DFT results

Crystal, Functional, Remark, Minimum energy thermochemically required for the reaction at 0 K [eV]
gas-phase dissociative ionization e⁻ + Nb(NEt2) → Nb + NEt2⁺ (rearranged) + 2 e⁻, r²SCAN-D4//ωB97X-D3(BJ), not checked against measurements, 8.55